Computed values

CoMn2O3(001) surface (space group Immm), 17.8 Å thick film | GGA-PBE (remark: doubtful: it includes the strain energy of another functional's geometry) | surface energy 1.45 J/m2
BiSb3Se6 (space group Cm), neutral interstitial O atom, 30-atom supercell, elemental reference states | SevenNet-l3i5+D3(BJ) (machine-learned potential) | defect formation energy -0.65 eV